Simulation summary

We ran transition-state theory on HSE06-D3(BJ)//r²SCAN+rVV10 on the reaction SiMe2(nOct)(NMe2) → SiMe2(nOct)* + NMe2* (SiMe2(nOct)(NMe2) = (dimethylamino)dimethyl(octyl)silane) on amorphous HfO2 with 6.7 OH per 100 Å² of surface (2.39 nm² cell, gas at 10 Pa) (remark: r2SCAN+rVV10 missed its lab check on sticking probabilities; includes a rearrangement of the surface; one patch of a glass that a learned potential made; other bonds change too; the product can fall back, so it assumes a further step that takes 1 s; with estimated vibrations) and found that its log10 of the net rate per site in s⁻¹, ignoring competing reactions (150 °C) is -13.6, its log10 of the net rate per site in s⁻¹, ignoring competing reactions (250 °C) is -11.5, its log10 of the net rate per site in s⁻¹, ignoring competing reactions (350 °C) is -10.2 and its log10 of the net rate per site in s⁻¹, ignoring competing reactions (450 °C) is -10.9.